DFT results

F at the symmetric Σ17 [001] tilt grain boundary with (530) boundary plane in bcc Mo, solute coverage of one atom per 0.87 nm²
functional: RPBE
remark: the same calculation in r2SCAN missed its lab check
min E_seg vs. substitutional solute in bulk Mo (E_seg < 0: segregation favored): -2.07 eV

CoCp2 adsorbed on hydroxylated α-Al2O3(0001), with 15.3 bridging OH per nm², coverage 0.73 per nm², intact
functional: r2SCAN+rVV10
remark: not checked against measurements
adsorption energy (negative if bound): -0.75 eV

Mo substituting for one Ni atom at a depth of 5.0 Å in Ni/Si-terminated NiSi(010), b < a < c setting
functional: r2SCAN+rVV10 on rescaled rev-vdW-DF2 geometries
remark: the same calculation in rev-vdW-DF2 missed its lab check on pure metals
energy to replace one nickel atom with molybdenum, using solid molybdenum and ferromagnetic solid nickel as reservoirs: 1.81 eV

gaseous P(CF3)3, name: tris(trifluoromethyl)phosphine
functional: ωB97X-D3(BJ)
Hirshfeld charge on P: 0.13 e
Hirshfeld charge on each trifluoromethyl ligand: -0.04 e

amorphous indium gallium zinc oxide with an atomic ratio of In:Ga:Zn = 1:3:6, O atom (bonded to 4 Zn; to 3 Zn without the defect; 3.47 Å from the defect) at interstitial H (charge +1; as a hydroxyl; nearest metals Zn at 2.5 Å, Zn at 2.5 Å, In at 2.7 Å, Ga at 2.9 Å and Zn at 3.0 Å)
functional: LAK on r2SCAN geometries
remark: such values missed their lab check; a learned potential made the glass; the structure isn't a minimum in HSE06
¹⁷O QCC (C_Q): 2.18 MHz

alpha-cristobalite SiO₂ (101) surface, single silanol coverage 4.9 /nm², reaction O-H* + HfCp(NMe2)3 → O-Hf(NMe2)3* + CpH (first ligand exchange), A = 1.63 nm² per surface cell
functional: r2SCAN+rVV10
d(H–C) at the TS (bond formed): 1.38 Å
d(Hf–O) at the TS (bond formed): 2.22 Å
transition-state interatomic distance of the O–H bond broken in the reaction: 1.28 Å
TS bond length r(Hf–C), shortest of 5 bonds broken in the reaction: 2.63 Å
TS bond length r(Hf–C), longest of 5 bonds broken in the reaction: 3.58 Å
lower bound on ν_imag at the transition state: 975 cm-1

the aqueous cleavage of the Ga-O bond of Ga(OH)2(H2O)-OSn(OH)3 (a cluster model of an oxide of In, Ga, Zn or Sn, such as IGZO or ITO) by HCl, 3 further explicit waters, etchant at 1 mol/L, its parts already together, a path on which the metal first binds the new group
functional: r2SCAN-D4/SMD//B3LYP-D4
remark: this method missed its lab check; the vibrations don't confirm a saddle; the metal has fewer neighbors than in many solids, so may react far more easily than its film; the metal may hold too few waters; ωB97M-V's barriers on metals are below measured ones; forms with a further bridge, which can be much lower, were left out
Gibbs free energy barrier at 25 °C (largest rise from the reactants or any preceding minimum): 19.9 kJ mol⁻¹
log10 k (Eyring, per bond, k in s⁻¹, 25 °C, 1 M preassociated etchant): 9.3

amorphous indium gallium zinc oxide with an atomic ratio of In:Ga:Zn = 1:1:2, O atom (bonded to 2 In and 2 Zn; 2.73 Å from the defect) at an O vacancy holding two H (charge +2; as one H on metal and a hydroxyl; the missing O was bonded to 1 In, 1 Ga and 2 Zn; nearest metals In at 2.0 Å, Zn at 2.2 Å, Zn at 2.4 Å, Ga at 2.6 Å and Zn at 3.5 Å)
functional: DFT-r2SCAN
remark: such values missed their lab check; a learned potential made the glass; includes a lasting rearrangement of the glass
¹⁷O QCC (C_Q): -1.76 MHz
asymmetry parameter of the nuclear quadrupole interaction: 0.59

vapor-phase conversion of TaF₅ to Ta(N(CH₃)₂)F₄ by protonolysis with HN(CH₃)₂ (byproduct HF)
functional: PW6B95-D3(BJ)//ωB97X-D3(BJ)
remark: the same calculation in ωB97M-V missed its lab check on transition metals' reaction enthalpies
reaction enthalpy ΔHr (298 K): 46.1 kJ mol⁻¹

polar orthorhombic (Pca21) HfO2 with Er on 6.25% of the cation sites and compensating vacancies on 1.56% of the O sites, (111) film at -2% biaxial strain, one quasi-random Hf30Er2O63 cell
functional: DFT-PBEsol
remark: not checked against measurements
orientationally averaged static dielectric constant, clamped cell: 21.2
εzz^S (static, z along the film normal): 22.3
direction-averaged optical permittivity: 5.08
static dielectric constant along the long a axis at fixed strain: 18.8
static dielectric tensor component ε22 at constant strain: 22.7
clamped static relative permittivity along the polar axis c: 22.2

a-In₂O₃, O atom (bonded to 4 In; 2.91 Å from the defect) at interstitial H (charge -1; as H on metal; nearest metals In at 1.8 Å, In at 2.0 Å, In at 3.1 Å, In at 3.4 Å and In at 3.4 Å)
functional: DFT-r2SCAN
remark: not checked against measurements; a learned potential made the glass; usually not the lowest form at this charge; includes a lasting rearrangement of the glass; without the cell's charged background, about 0.2 eV higher per unit of positive charge; with the core hole its sign may differ
initial-state O 1s core-level binding energy shift relative to the O average in the defect-free film: 0.23 eV
initial-state contribution to the O 1s binding energy shift, referenced to the same atom with no defect present: -0.12 eV

diamond (C), As interstitial defect (Asᵢ), defect charge +2, spin magnetic moment 1 μB
functional: r2SCAN + T-matrix
remark: not checked against measurements; leaves out scattering by the defect's spin or reorientation
frequency of resonant phonon scattering: 6.3 THz

amorphous In-Zn oxide (In:Zn = 1:1), In atom (bonded to 4 O at 2.04 to 2.21 Å), defect-free, quenched sample 1
functional: HSE06 on r2SCAN geometries
remark: such values missed their lab check, which had only other elements; a learned potential made the glass
C_Q (e²qQ/h) of ¹¹⁵In: -327 MHz

O*-assisted conversion of Ru(acac)2* to Ru(CH₃C(O)CHC(CH₂)O)(acac)* + OH* on Ru(101̄1), acac: acetylacetonate
functional: r2SCAN+rVV10//rev-vdW-DF2
remark: the same calculation in rev-vdW-DF2 missed its lab check
activation energy Ea (reference: reactants adsorbed separately): 1.05 eV

Pca2₁ HfO₂ with 3.12% Mg on cation sites, compensated by vacancies on 1.56% of O sites, fully relaxed Hf₃₁MgO₆₃ supercell, one special quasi-random structure
functional: DFT-HSE06
remark: not checked against measurements
computed band gap Eg (counting any defect levels): 5.42 eV

beta-Si₃N₄, P–B complex (P_Si–B_Si), charge 0, C1 symmetry, local vibrational mode: the 3rd highest of 6, mostly of atoms other than the defect's P and B, in a phonon gap
functional: DFT-r2SCAN
remark: its lab check passed, but had no case like this
harmonic wavenumber: 815 cm-1

TaO⁻ + H dissociation channel of electron attachment to an isolated Ta(O)H molecule
functional: r2SCAN-D4//ωB97X-D3(BJ)
remark: not checked against measurements; a ground state's spin is unsure
thermochemical threshold Eth(0 K): 1.88 eV

hexagonal La₂O₃ (P3̄m1, No. 164), La-site Mn (Mn_La), net magnetization 4 μB (q = 0), 5 μB (q = -1)
functional: DFT-HSE06
remark: a lower electronic state was found; such energies were too low in their lab check
vertical transition energy for radiative electron capture, initial charge state 0: 0.44 eV
vertical photoionization energy for electron emission from charge state -1: 4.83 eV

gaseous Rh(SiH3)(CO)3⁺, doublet, cation of: tricarbonyl(silyl)rhodium
functional: ωB97X-D3(BJ)
maximum net Hirshfeld spin population (α − β) on one metal-bound CO: 0.09

CoAl (Pm-3m), free-standing 0.42 nm thick (100) film, 3 atomic layers, both faces Al-terminated, 300 K, current along [011]
functional: DFT-PBEsol
remark: not checked against measurements
ballistic conductance per unit width: 4.75 G₀/nm
ballistic conductance normalised to cross-sectional area: 0.870 ×10¹⁵ S/m²
bulk-normalized ballistic conductance per area: 1.99
fraction of bulk conductivity at the same constant scattering time: 2.06
majority-spin ballistic conductance fraction G_maj/(G_maj + G_min): 64 %

(Ga, Li) co-doped anatase TiO₂ (1 Ga_Ti + 1 Li_i in 16 f.u.), most stable arrangement identified, C2 cell fully relaxed at 0 GPa
functional: DD-PBE0 on r2SCAN+rVV10 geometries
remark: not checked against measurements
computed band gap Eg: 3.53 eV

gas-phase dissociative ionization e⁻ + TiCl(OMe) → Ti(OMe) + Cl⁺ + 2 e⁻
functional: ωB97M-V//ωB97X-D3(BJ)
remark: not checked against measurements; a ground state's spin is unsure
thermochemical threshold Eth(0 K): 18.26 eV

B-Ta2O5 (C2/c), Hf on Ta's site
functional: DD-RSH-CAM
remark: this method missed its lab check on levels
no-phonon line energy for electron trapping by the defect in charge state 0: 3.94 eV
reorganisation energy λ for electron capture by a centre of charge 0: 1.73 eV
mean phonon energy of the q → q − 1 electron-capture transition with q = 0: 50 meV
lower bound on the HR factor for electron capture at charge 0: 35.0
classical energy barrier to non-radiative electron capture by the defect in charge state 0: 0.70 eV
emission peak energy for radiative electron capture in charge state 0: 2.20 eV

reaction MoCl(CO)₄(g) + e⁻ → MoCl(CO)₃⁺(g) + CO(g) + 2e⁻
functional: PBE0-D3(BJ)//ωB97X-D3(BJ)
remark: not checked against measurements
thermochemical threshold Eth(0 K): 9.56 eV

a free-standing (001) film of 6 cation layers cut from monoclinic (P21/c) Hf0.5Zr0.5O2, Hf and Zr in alternate planes, with 1 NH3 taken up on each face per 27 Å² cell
functional: HSE06 on r2SCAN+rVV10 geometries
remark: not checked against measurements; sensitive to the arrangement of H; the k-mesh can miss a band edge
depth of the bulk conduction band minimum below the higher of the two surface vacuum levels: 1.88 eV
electron affinity measured from the bulk EC to the lower of the two surface vacuum levels: 1.72 eV

Pb2ZrTiO6 (R3m), Na on Ti's site
functional: DFT-HSE06
remark: this charge state isn't settled
shortest Na–O bond length, q = +2: 2.14 Å
off-center displacement of Na (charge state +2): 0.21 Å
shortest Na–O bond length, q = +1: 2.16 Å
off-center displacement of Na (charge state +1): 0.14 Å
shortest Na–O bond length, q = -3: 2.15 Å
off-center displacement of Na (charge state -3): 0.07 Å

the asymmetric 8.9° tilt grain boundary about [111], (0 1 -1)/(1 5 -6) in fcc Ir
functional: LAK + Landauer transport
remark: the same calculation in r2SCAN missed its lab check
specific resistance (resistance × area): 0.301 fΩ m²
1 − T̄ for electrons incident from the (0 1 1̄) grain (T̄ = mean transmission probability): 36.9 %
1 − T̄ for electrons incident from the (1 5 6̄) grain (T̄ = mean transmission probability): 37.8 %
ballistic Landauer conductance per unit area: 1.241 ×10¹⁵ S/m²

one N atom replacing one O atom in a-InGaZnO₄ cooled at a rate of 270 K ps⁻¹, site: O, original neighbors: Zn 2.00 Å, Zn 2.00 Å, In 2.09 Å, Ga 2.26 Å, Fermi level: CBM, reference states: ½N₂ and ½O₂
functional: DFT-r2SCAN
remark: a learned potential made the glass; not checked against measurements, and a related check on crystals missed; one site in one model
charged-state formation energy (q = -1): 4.11 eV

SiH3 adsorbed on Si-terminated C54-TiSi2(111) precovered with 17.6 Si per nm², 1.36 nm² cell
functional: RPBE//rev-vdW-DF2
remark: the same calculation in rev-vdW-DF2 missed its lab check on clean surfaces; the surface itself rearranges; the layer rearranges into a lower form than its reference; the layer has a lower arrangement that the search missed; the search may have missed a lower arrangement of the layer
formation energy w.r.t. SiH₄(g) + H₂(g): -0.60 eV
ΔΔE_ads vs. clean surface (positive = weaker binding): -0.62 eV

parallel bilayer of PtS2 on H-MoTe2 in AbA CaB stacking, sites labeled bottom to top, uppercase for anions and lowercase for cations, strained to the same lattice parameter
functional: HSE06-D3(BJ) on r2SCAN+rVV10 geometries
remark: not checked against measurements; sensitive to the layer spacing, which this method didn't relax
relative energy vs. AbA BcA stacking: 36.93 meV per unit cell

amorphous phosphosilicate with a 1:8 phosphorus-to-silicon atom ratio (represented by Si₃₂P₄O₇₄), one CO2 molecule, static structure, most stable location in one simulation box, center-to-nearest-atom distance in undisturbed glass: 2.98 Å, shortest contact: C···O 2.97 Å
functional: r2SCAN+rVV10
remark: the glass is a bond-switching model
7th highest harmonic frequency of the guest (host atoms fixed): 70 cm-1
8th highest harmonic frequency of the guest (host atoms fixed): 60 cm-1
9th highest harmonic frequency of the guest (host atoms fixed): 40 cm-1

H/Rh(100), 1.7 × 10¹⁴ H atoms/cm², lowest-energy position
functional: BEEF-vdW on rescaled rev-vdW-DF2 geometries
remark: the same calculation in rev-vdW-DF2 missed its lab check on pure metals
chemisorption energy of hydrogen (reference: 0.5 H₂ gas, exothermic negative): -0.31 eV